[r2SCAN] IrVO4 [Pmmm, orthorhombic]: magnetic moment per atom = 0.00 μB/atom
[PBE] CeB2S [P4/mmm, tetragonal]: magnetic moment per atom = 0.24 μB/atom
[PBE] Dy4Ir7Sb6 [Im-3m, cubic] (remark: 4f moments left out): magnetic moment per atom = 0.00 μB/atom
[r2SCAN+rVV10] lithium perchlorate [R-3, rhombohedral]: magnetic moment per atom = 0.00 μB/atom
[r2SCAN+rVV10] NaRhS2 [R-3m, rhombohedral]: magnetic moment per atom = 0.00 μB/atom
[r2SCAN+U+rVV10] CrRuCl6 [C2, monoclinic]: magnetic moment per atom = 0.00 μB/atom
[PBE] ScWC2 [P6_3/mmc, hexagonal]: magnetic moment per atom = 0.00 μB/atom
[r2SCAN+U] Mn5CCl6 [F-43m, cubic] (remark: the magnetic order is undecided): magnetic moment per atom = 0.42 μB/atom